DFT results

antipolar orthorhombic Pbca Hf₀.₇₅Zr₀.₂₅O₂ with a titanium cation fraction of 3.12%, zero stress, one Hf₂₃Zr₈TiO₆₄ special quasirandom structure (SQS) by r2SCAN (remark: not checked against measurements) -> total energy difference with respect to the polar Pca2_1 polymorph -13.6 meV per formula unit
antipolar Pbca phase of ZrO₂ with Y and V substituted on 6.25% and 6.25% of the cation sites, respectively, zero stress, one Zr₂₈Y₂V₂O₆₄ special quasirandom structure (SQS) by PBEsol (remark: not checked against measurements) -> total energy difference with respect to the polar Pca2_1 polymorph 5.8 meV per formula unit
monoclinic (P21/c) HfO2 with Ba on 6.25% of the cation sites and Nb on 12.5% of the cation sites, stress-free, one quasi-random Hf26Nb4Ba2O64 cell by r2SCAN (remark: not checked against measurements) -> total energy difference with respect to the polar Pca2_1 polymorph -69.1 meV per formula unit
antipolar Pbca phase of HfO₂ with Y and W substituted on 6.25% and 3.12% of the cation sites, respectively, zero stress, one Hf₂₉Y₂WO₆₄ special quasirandom structure (SQS) by r2SCAN (remark: not checked against measurements) -> total energy difference with respect to the polar Pca2_1 polymorph -15.6 meV per formula unit
Mg-doped monoclinic Hf₀.₂₅Zr₀.₇₅O₂ (P21/c) with Mg on 6.25% of cation sites and charge-compensating vacancies on 3.12% of O sites, zero stress, one Zr₂₃Hf₇Mg₂O₆₂ special quasirandom structure (SQS) by r2SCAN (remark: not checked against measurements) -> total energy difference with respect to the polar Pca2_1 polymorph -53.5 meV per formula unit
nonpolar Pbcn phase of Hf₀.₅Zr₀.₅O₂ with 3.12% cation-site Y and 1.56% anion-site H substitution, zero stress, one Zr₁₆Hf₁₅YO₆₃H special quasirandom structure (SQS) by PBEsol (remark: not checked against measurements) -> total energy difference with respect to the polar Pca2_1 polymorph 93.8 meV per formula unit
(Mg, Ta) co-doped monoclinic HfO₂ (P21/c) with 6.25% Mg and 12.5% Ta on the cation sites, zero stress, one Hf₂₆Ta₄Mg₂O₆₄ special quasirandom structure (SQS) by HSE06 on r²SCAN+rVV10 geometries (remark: not checked against measurements) -> total energy difference with respect to the polar Pca2_1 polymorph -81.1 meV per formula unit
antipolar Pbca phase of ZrO₂ with Y and W substituted on 6.25% and 3.12% of the cation sites, respectively, zero stress, one Zr₂₉Y₂WO₆₄ special quasirandom structure (SQS) by PBEsol (remark: not checked against measurements) -> total energy difference with respect to the polar Pca2_1 polymorph -11.7 meV per formula unit